Calculations on Zr5AlSb3 [P6_3/mcm, hexagonal] (r2SCAN structure) with r2SCAN + spin-orbit coupling + Boltzmann transport with a constant mean free path (remark: not checked against measurements) yield a transverse orbital magnetoresistance Δρ/ρ at Bλ = 100 T nm (averaged over three axes) of 4.7 %, a transverse orbital magnetoresistance Δρ/ρ at Bλ = 1000 T nm (averaged over three axes) of 110 %, a longitudinal Lorentz-force magnetoresistance Δρ/ρ0 (three-axis mean, B × mean free path = 100 T nm) of 2.1 % and a longitudinal Lorentz-force magnetoresistance Δρ/ρ0 (three-axis mean, B × mean free path = 1000 T nm) of 21 %.

With r2SCAN+rVV10, we obtain for polar Pca2₁ HfO2 containing Mg on 3.12% of cation sites together with compensating O-site vacancies on 1.56% of O sites ((111) film at +1% biaxial strain, one quasi-random Hf31MgO63 cell) (remark: not checked against measurements) a mean static k value at fixed strain of 21.7, an out-of-plane static dielectric constant at fixed strain of 21.1, an average ion-clamped dielectric constant ε∞ of 4.66, an εaa(0) at fixed strain, a being the long axis of 19.0, a static dielectric constant along b at fixed strain of 23.3 and an ε33^S (static, polar axis c) of 22.7.

Calculations on the reaction (MeCp)* → cyclo[C(CH2)CHCHCHCH]* + H* on Pt(111) with harmonic transition-state theory on rev-vdW-DF2 (remark: this method missed its lab check on barriers) yield a log10 of the forward rate constant in s⁻¹ at 200 °C of 6.5, a log10 of the forward rate constant in s⁻¹ at 300 °C of 7.7, a log10 of the forward rate constant in s⁻¹ at 400 °C of 8.6 and a log10 of the site-normalized backward rate constant in s⁻¹ at unit coverages, 300 °C of 3.8.

Calculations on the gas-phase dissociation SiFClBr2⁻ → SiFBr2 + Cl⁻ with ωB97M-V//ωB97X-D3(BJ) (remark: not checked against measurements) yield an E_diss at 0 K of 2.14 eV.

Calculations on layered hexagonal Al0.75Sc0.25N doped with 8.33 cat% B, held flat (stress-free, one quasi-random Al32Sc12B4N48 cell) with r2SCAN (remark: not checked against measurements) yield an E − Ewz of 166.4 meV per formula unit.

With r2SCAN-D4//ωB97X-D3(BJ), we obtain for gaseous InBr (name: indium monobromide) (remark: not checked against measurements) a vertical ionization energy of 9.18 eV, an adiabatic ionisation potential (AIP) of 9.16 eV, a vertical electron affinity (VEA) of 0.53 eV, an EA_ad of 0.65 eV and a vertical detachment energy of the anion of 0.70 eV.

Calculations on gaseous MgCl(OMe)⁻ (doublet, anion of: chloro(methoxo)magnesium) with ωB97X-D3(BJ) yield a distance between Mg and Cl of 2.319 angstrom, a distance between Mg and O of 1.866 angstrom and a θ_Cl-Mg-O of 116 deg.

Calculations on gaseous GaH3(OMe2)⁺ (doublet, cation of: (dimethyl ether)trihydridogallium) with ωB97X-D3(BJ) yield a Hirshfeld charge on Ga of 0.55 e, a min. Hirshfeld charge, single terminal H on central Ga of -0.05 e, a Hirshfeld charge of the most positive terminal H attached to the central Ga of 0.03 e, a Hirshfeld charge on the dimethyl ether ligand of 0.44 e, a net Hirshfeld spin population at the Ga site of 0.30 and a minimum Hirshfeld spin population ρs among H atoms bonded only to the central Ga of -0.01.

Calculations on the reaction Cl* + BuSH → SBu* + HCl (BuSH = butanethiol) on β-Si3N4(0001) with 6.0 Cl and 6.0 NH per nm² (1.50 nm² cell) with r2SCAN+rVV10 yield a H–Cl separation at the saddle point for the bond that forms of 2.50 angstrom, a S–Si separation at the saddle point for the bond that forms of 2.57 angstrom, a dTS(Cl–Si) of the bond cleaved in the reaction of 3.03 angstrom, a dTS(H–S) of the bond cleaved in the reaction of 1.35 angstrom, a lower bound on the imaginary frequency along the reaction coordinate at the transition state of 103 1/cm and a zero-point energy of the transition state less that of the separated reactants of 0.04 eV.

Calculations on Ag substituting for Ti at the (011) twin boundary in C54 TiSi2 (one solute atom per 1.13 nm², with a the shortest axis and c the longest) with RPBE (remark: not checked against measurements; the fracture surfaces are metastable) yield a change in ideal work of separation per segregant atom, Rice-Wang thermodynamic model, segregant at its most favourable site on either fracture surface (negative if embrittling) of -1.82 eV.

With r2SCAN with HSE06 band edges, we obtain for substitutional Ta on the C site in 3C-SiC [F-43m, cubic] (remark: spin-orbit coupling matters here, and is left out; less sure for a partly filled d or f shell; a charge may not be stable) a trap level Et − Ev (2+/1+) of 0.92 eV and a trap depth Ec − Et (2+/1+) of 1.31 eV.

Calculations on the reaction SiHMe3 → SiMe3* + H* (dissociative adsorption) on bare W(110) (1.13 nm² cell) with r2SCAN+rVV10 yield a ΔZPE of reaction (separated reactants → product) of -0.04 eV.

Calculations on the electron-attachment-induced cleavage of vapor-phase MoI2 into neutral MoI and the atomic iodine anion with ωB97M-V//ωB97X-D3(BJ) (remark: not checked against measurements) yield a thermochemical threshold at 0 K of -0.47 eV.

With transition-state theory with Eckart tunneling on PBE0-D3(BJ)//ωB97X-D3(BJ), we obtain for the gas-phase ligand exchange Pt(MeCp)(CH3)3 + AlCl3 → Pt(CH3)3Cl + Al(MeCp)Cl2 (remark: not checked against measurements; in ωB97M-V at 300 °C it's limited by the products' separation, so only an upper bound; overstated, as the saddle lies below the reactants) a log10 k_HPL at 100 °C (k in cm³/molecule/s) of -20.4, a log10 k_HPL at 200 °C (k in cm³/molecule/s) of -17.8, a log10 k_HPL at 300 °C (k in cm³/molecule/s) of -16.1 and a log10 k_HPL at 400 °C (k in cm³/molecule/s) of -15.0.

With LAK on r2SCAN geometries, we obtain for an O atom (bonded to 1 Ga and 2 Zn; 3.05 Å from the defect) at an O vacancy holding two H (charge 0; as two H on metals; the missing O was bonded to 2 In and 2 Zn; nearest metals Zn at 1.8 Å, In at 2.2 Å, In at 2.4 Å, Zn at 3.0 Å and Ga at 3.4 Å) in amorphous In-Ga-Zn oxide (In:Ga:Zn = 1:1:2) (remark: such values missed their lab check; a learned potential made the glass) a ¹⁷O quadrupole coupling C_Q (eQV_zz/h) of 3.33 MHz.

Calculations on anatase TiO2 with 1 Ti replaced by Hf in a supercell of 8 formula units ((001) film at -2% biaxial strain, space group P-4, the ideal anatase cell's axes a ≤ b) with LDA (remark: the same calculation in PBEsol on the r2SCAN+rVV10 structure missed its lab check) yield an electronic contribution to the permittivity along a of 6.46, an optical dielectric constant along the b axis of 6.46 and a c-axis electronic dielectric constant of 5.80.

Calculations on breakdown of CHCHC already adsorbed on rhodium (211) into CHC* and CH* with rev-vdW-DF2 yield a transition-state C–C bond length for the bond being broken of 1.70 angstrom, a magnitude of the imaginary vibrational wavenumber at the saddle point, slab kept rigid of 270 1/cm, a q_ads(TS), net Bader charge of -0.65 e and a ΔE_ZPE‡ for the forward reaction of -0.08 eV.

With r2SCAN+rVV10, we obtain for the reaction O-H* + Ru(acac)2(CO)2 → O-Ru(acac)(CO)2* + Hacac (Ru(acac)2(CO)2 = bis(acetylacetonato)dicarbonylruthenium) on a-SiO2 (4.1 OH/nm²) (1.45 nm² cell) (remark: this method missed its lab check on barriers; an approximate top, which may be no true saddle; crowded by its periodic images; one patch of a glass that a learned potential made; the saddle may be that of another motion; the slab has a lower form) an ETS − EIS, with the adsorbed state as initial state (IS) of 1.12 eV and an energy of the transition state with respect to the separated reactants of -0.21 eV.

Calculations on the hydrogen–iodine neutral-atom pair in isolation (lowest electronic state found, classical scattering by the repulsive part of the potential, by centre-of-mass energy) with scalar-relativistic MP2 (remark: not checked against measurements) yield a momentum transfer cross-section σmt at a collision energy of 100 eV of 1.22 Å², a momentum transfer cross-section σmt at a collision energy of 300 eV of 0.568 Å², a momentum transfer cross-section σmt at a collision energy of 1000 eV of 0.210 Å² and a momentum transfer cross-section σmt at a collision energy of 3000 eV of 0.0681 Å².

With LAK on r2SCAN geometries, we obtain for an O atom (bonded to 1 In and 2 Ga; 3.43 Å from the defect) at an O vacancy holding one H (charge +1; as H on metal; the missing O was bonded to 1 In and 2 Ga; nearest metals Ga at 1.9 Å, Ga at 2.1 Å, In at 2.3 Å, Zn at 2.8 Å and Zn at 3.1 Å) in amorphous InGaZnO4 (a-InGaZnO4) (remark: such values missed their lab check; a learned potential made the glass; includes a lasting rearrangement of the glass) a ¹⁷O quadrupole coupling C_Q (eQV_zz/h) of 5.14 MHz.

Calculations on the transition state of the gas-phase ligand exchange Ta((CH3)3CN)(N(CH3)2)3 + Si2H6 → TaH((CH3)3CN)(N(CH3)2)2 + CH3N(CH3)SiH2SiH3 (singlet path) with ωB97X-D3(BJ) yield a forming Si–N bond length of 1.89 angstrom and a Mayer bond order of the forming Si-N bond of 0.74.

With rev-vdW-DF2, we obtain for the reaction Al(N(CH3)2)(CH3)2* → Al(N(CH3)2)(CH3)* + CH3* on Mo(111) (remark: this method missed its lab check; the saddle has no imaginary mode on a rigid slab) a forward barrier Ea,fwd, referenced to the adsorbed reactant of 0.46 eV and a saddle-point energy with respect to the gaseous reactant of -3.10 eV.

Calculations on single Ti atom on freestanding 1H-WS2 monolayer with two adjacent S vacancies in the top S layer with rev-vdW-DF2 on r2SCAN+rVV10 geometries (remark: not checked against measurements) yield a permeation barrier through the sheet from the upper side, relative to the adsorption site where the atom lands of 3.88 eV and an Eb(bottom→top) through the sheet, referenced to the landing site of 1.42 eV.

With PBEsol, we obtain for anatase TiO2 co-doped with 2 Sb on Ti and 2 N on O sites per 8 formula units (lowest arrangement found, stress-free, space group Pm, the ideal anatase cell's axes a ≤ b, single domain at 0 K and fixed strain) (remark: the same calculation in r2SCAN+rVV10 missed its lab check; a very soft mode makes the permittivity uncertain along one axis; functionals disagree over twofold along one direction; functionals disagree on whether it's polar; the cell is polar, so this may be a frozen ferroelectric's response) a Tr(ε_static)/3 of 177, a zero-frequency relative permittivity along a of 51.0, a b-axis static dielectric constant of 459 and a static dielectric constant along c of 21.5.

With rev-vdW-DF2, we obtain for Ru(C6H6)(chd) adsorbed on Ru(0001) precovered with 3.8 NH per nm² (1.59 nm² cell, chd: 1,3-cyclohexadiene) a q_ads (Bader) of -0.16 e, a work-function difference between the surface with and without the adsorbate of -0.58 eV and a wavenumber of the stiffest harmonic adsorbate mode of 3103 1/cm.

Calculations on V_O defect in amorphous In-Ga-Zn oxide, In/Ga/Zn = 3/2/1 (mean over O sites bonded to 1 In + 2 Ga + 1 Zn) with r2SCAN (remark: a learned potential made the glass; not checked against measurements) yield a site energy relative to the O-site mean in charge state +2 of 0.03 eV.

Calculations on an O atom (bonded to 1 In and 2 Ga; to 1 In, 2 Ga and 1 Zn without the defect; 3.48 Å from the defect) at interstitial H (charge +1; as a hydroxyl; nearest metals In at 2.4 Å, Ga at 2.5 Å, Ga at 2.6 Å, Ga at 2.8 Å and Ga at 3.0 Å) in amorphous In-Ga-Zn oxide (In:Ga:Zn = 1:4:1) with HSE06 on r2SCAN geometries (remark: such values missed their lab check; a learned potential made the glass) yield a ¹⁷O quadrupole coupling C_Q (eQV_zz/h) of 5.63 MHz.

With r2SCAN-D4//PBE0-D3(BJ), we obtain for the gas-phase reaction TaMeCl4 → TaMeCl3 + Cl a DH_298 (bond dissociation enthalpy) of 383.9 kJ mol⁻¹.

With r2SCAN, we obtain for polar orthorhombic (Pca21) Hf0.5Zr0.5O2 ((001) film at +2% biaxial strain, one quasi-random Hf16Zr16O64 cell, uniform polarization reversal with oxygen crossing the cation planes, through Pbcm) (remark: not checked against measurements) a switching barrier Eb of 173.6 meV per formula unit and a Ps along c (ΔP/2) of 72.5 μC/cm2.

With PBEsol (partly with r2SCAN force constants) + T-matrix and Boltzmann transport, we obtain for substitutional Nb on the Zn site in zincite (ZnO) (charge +3, no free-carrier scattering, averaged over directions) (remark: the same calculation in r2SCAN missed its lab check on dopants that give free carriers; the defect's scattering is probably a little low; the change in the bonds probably reaches beyond the atoms calculated) a concentration of defects at which the phonon thermal conductivity at 300 K falls by 10% of 6.6e+18 per cm³ and a concentration of defects at which the phonon thermal conductivity at 300 K falls by 50% of 1.1e+20 per cm³.

With RPBE, we obtain for an O vacancy near the interface of SiO2 on Si(001) (0.0 Å into the Si from interface 1, total charge 0, reaction: Si-Si + HF → Si-F + H-Si) (remark: one path at one site in one model; an end point may not be fully relaxed; the path dips below its start; the reactants have a lower arrangement; not checked against measurements) an energy change from the isolated neutral site and gaseous HF to the initial state of 0.44 eV.

With rev-vdW-DF2, we obtain for cyclo-[C(CH)CCCHCH] on Si-terminated NiSi2(111) (remark: this method missed its lab check) a reaction energy of formation from gaseous CH4 and gaseous H2 of 8.15 eV.